TiOs (B₂) (Os richness: 0.75) by VASP (PBEsol) → mean surface energy 3.03 J/m², spread of the work function 456 meV, mean surface stress 2.85 N/m